First-principles data

Formula; Space group; Functional; Modulus of rigidity (G) [GPa]; E-modulus [GPa]
NiZn2; C2/m; DFT-r2SCAN; 35; 96